Within r2SCAN+rVV10 with HSE06 band edges, I-42m V3S(100) on F-43m InAs(110) (remark: this method failed a lab check: a barrier's change between two metals on one substrate) is found to have a Schottky barrier to the conduction band of -0.28 eV and a Schottky barrier to the valence band of 0.57 eV.

Within r2SCAN+rVV10 with HSE06 band edges, a Cu₃Au (110) (Pm-3m) contact to RbHoSe₂ (10-14) (R-3m) (remark: this method failed a lab check: a barrier's change between two metals on one substrate; 4f levels left out) is found to have a Schottky barrier to the conduction band of 0.71 eV and a Schottky barrier to the valence band of 1.85 eV.

Sr-terminated strontium hafnate (101) with a cobalt aluminide (110) overlayer was studied in r2SCAN+rVV10 with HSE06 band edges, where its Schottky barrier to the conduction band equals 2.13 eV.

As measured, the interface of InP with CdS has a valence band offset of 0.77 eV (in size, (100) face, crystalline CdS on InP(100), photoemission). Within HSE06 with spin–orbit coupling, the junction between indium phosphide and cadmium sulfide (substrate: InP(110)) is found to have an E_v(first layer) - E_v(second layer) of 0.909 eV, a calculated band gap E_g of the first layer of 1.384 eV and a calculated band gap E_g of the second layer of 2.087 eV.

a tellurium trioxide (11-20) (R-3c)/KSnAs (10-10) (P6₃mc) junction was studied in r2SCAN+rVV10, where its W_sep equals 1.79 J m-2, its smallest cross-interface atomic separation equals 2.02 Å and its interface dipole (ID) equals 4.54 eV.

a SrGa₂Te₄ (010) (Cccm)/tellurium (10-10) (P3₁21) junction was studied in r2SCAN+rVV10, where its W_sep equals 0.33 J m-2, its smallest cross-interface atomic separation equals 3.18 Å and its interface dipole (ID) equals -0.51 eV.

Within r2SCAN with HSE06 band edges, vanadium diboride deposited on 3C-SiC (100) (remark: this method failed its lab check) is found to have a Schottky barrier to the conduction band of -0.09 eV and a Schottky barrier to the valence band of 2.32 eV.

Within r²SCAN, CaPd on an a-HfO₂ substrate (remark: a learned potential made the glass; this method failed a lab check: effective work function on HfO₂) is found to have an effective work function of the metal on the dielectric of 3.325 eV.

Within r²SCAN, Ti₂In₅ deposited on 6H-SiC (0001) is found to have an interfacial energy of 1.47 J m-2.

Within r2SCAN with HSE06 band edges, Zr₃Si₂ deposited on silicon (100), with Al segregation (remark: this method failed its lab check) is found to have a Schottky barrier to the conduction band of 0.21 eV and a Schottky barrier to the valence band of 0.91 eV.

Within r²SCAN, NbPt₂ deposited on aluminum nitride (000-1) is found to have an interfacial energy of 2.28 J m-2.

a hafnium silicate (101) (I4₁/amd)/nickel disilicide (110) (Fm-3m) junction was studied in r2SCAN+rVV10 (remark: an idealized interface; this method failed its lab check), where its reciprocal of the frozen-ion interface capacitance per unit area equals 3.2 m²/F and its EOT increase with ions held fixed equals 1.1 Å.

crystalline CrNb on amorphous ZrO2 was studied in r2SCAN with HSE06 band edges (remark: a learned potential made the glass; doubtful), where its Schottky barrier to the valence band equals 4.11 eV.

Within r2SCAN+rVV10 with HSE06 band edges, P-3m1 CaZn2P2(0001) on P-3m1 TiS2(0001) is found to have an E_v(film) - E_v(substrate) of 0.18 eV and an E_c(film) - E_c(substrate) of 1.06 eV.

a trimolybdenum silicide (111) (Pm-3n)/SrZn₂P₂ (0001) (P-3m1) junction was studied in r2SCAN+rVV10, where its smallest cross-interface atomic separation equals 2.45 Å and its interface dipole (ID) equals -0.19 eV.

Within r2SCAN+rVV10, tungsten disilicide (110) with a lead (111) overlayer is found to have a W_sep of 1.62 J m-2, an adhesion work (no more than twice the surface energy of the metal) of 0.93 J m-2, a Young contact angle θ_Y of 0 ° and an equilibrium interface separation d_eq of 2.60 Å.

Within r2SCAN with HSE06 band edges, TiRu deposited on aluminum arsenide (110) (remark: this method failed its lab check) is found to have a Schottky barrier to the conduction band of 0.89 eV and a Schottky barrier to the valence band of 1.10 eV.

Within r2SCAN+rVV10 with HSE06 band edges, AlGaAs₂ (001) (P-4m2) [zincblende (100)] deposited on sodium azide (01-12) (R-3m) is found to have an E_v(film) - E_v(substrate) of 2.22 eV and an E_c(film) - E_c(substrate) of -1.26 eV.

a nickel disilicide (110) (Fm-3m)/alumina (100) (C2/m) junction was studied in r2SCAN+rVV10 (remark: this method failed a lab check: work of separation), where its W_sep equals 0.38 J m-2.

Within r2SCAN+rVV10 with HSE06 band edges, Mo0.5W0.5S2 on GeSe (remark: this method failed a lab check: barrier for holes) is found to have an E_v(bottom layer) - E_v(top layer) of 1.002 eV.

P63mc AlN(0001)A on R-3m RbSmO2(0001) was studied in r2SCAN+rVV10 with HSE06 band edges (remark: 4f levels left out), where its E_v(film) - E_v(substrate) equals -2.26 eV and its E_c(film) - E_c(substrate) equals -1.50 eV.

Fm-3m Fe3Si(100) on P4/nmm BaZrN2(001) was studied in r2SCAN+rVV10 (remark: this method failed a lab check: work of separation), where its W_sep equals 1.88 J m-2.

a TiAlN₂ (001) (P4/mmm) [rock salt (100)]/Cu₂ZnGeTe₄ (001) (I-4) junction was studied in r2SCAN+rVV10 (remark: this method failed a lab check: work of separation), where its W_sep equals 1.74 J m-2.

Within r2SCAN with HSE06 band edges, Ni3Si on Si(110), with segregated Er (remark: this method failed its lab check; 4f levels left out) is found to have a Schottky barrier to the conduction band of 0.32 eV and a Schottky barrier to the valence band of 0.80 eV.